Calculated properties

Formula, System, Method, Remark, Result
monoclinic O2Zr, "Mg–Cl defect pair (Mg_Zr–Cl_O), charge 0, spin 1/2, on the O site with 3 Zr at a mean 2.09 Å, about C1 symmetry, nucleus: Cl with 1 Mg at 2.34 Å, 3 Zr at 2.49 to 3.26 Å and 1 O at 2.50 Å, part of the defect, 2.5 Å from the atom with the most spin", DD-PBE0 on HSE06 geometries, this charge is never the stable one, C_Q(³⁵Cl) -16.7 MHz; N↑ − N↓ in the atom's Voronoi cell 0.109 electrons
corundum (Al2O3), "Ge–Cl defect pair (Ge_Al–Cl_O), charge -1, spin 1/2, about C1 symmetry, nucleus: Cl with 3 Al at 2.12 to 2.22 Å and 1 Ge at 2.65 Å, part of the defect, 2.65 Å from the atom with the most spin", DD-PBE0 on HSE06 geometries, "the sign means little, as η is near 1", C_Q(³⁵Cl) 16.9 MHz
4H-CSi, "Cl–As defect pair (Cl_C–As_Si), 4H polytype, charge -1, spin 1/2, on the hexagonal site of C and the hexagonal site of Si, about C1 symmetry, nucleus: Cl with 2 Si at 2.12 to 2.40 Å, part of the defect, 2.4 Å from the atom with the most spin", r2SCAN on HSE06 geometries, -, C_Q(³⁵Cl) -23.3 MHz; N↑ − N↓ in the atom's Voronoi cell 0.019 electrons
monoclinic Ga2O3, "N–Cl defect pair (N_O–Cl_O), charge +1, spin 1/2, on the O site with 3 Ga at a mean 1.91 Å and the O site with 3 Ga at a mean 1.87 Å, about C1 symmetry, nucleus: Cl with 3 Ga at 2.28 to 2.41 Å, part of the defect, 3.15 Å from the atom with the most spin", DD-PBE0 on HSE06 geometries, -, C_Q(³⁵Cl) -14.7 MHz; N↑ − N↓ in the atom's Voronoi cell 0.005 electrons